| Formula | Symmetry | System | Functional | Result |
|---|---|---|---|---|
| NiIrSi2 | #26 | - | PBE | volume 13 Å³ per atom |
| ScBiO3 | Cc | -1.2% biaxial strain in the (100) plane | PBEsol | longest distance from O to its first shell of neighbours 2.438 Å; strain normal to the (100) plane 0.784 % |
| K2ZrMoO6 | P4/mmm | at 4 GPa | r2SCAN | lattice constant a 4.011 Å; lattice constant c 8.068 Å; density 4.622 g/cm³; mean distance to the nearest neighbour 2.122 Å; shortest distance from O to its first shell of neighbours 1.844 Å; longest distance from O to its first shell of neighbours 2.006 Å |
| Al2Cu2Li | #129 | - | SevenNet-l3i5 (machine-learned potential) | elastic constant C11 47.26 GPa; elastic constant C12 68.50 GPa; elastic constant C13 61.53 GPa; elastic constant C33 124.4 GPa; elastic constant C44 23.31 GPa |